- Bi5SbTe9, two-dimensional crystal: LDA ionization potential 5.5 eV
- MoWS4, two-dimensional crystal, in-plane ε_xx = ε_yy = +1.5%: RPBE ionization potential 5.5 eV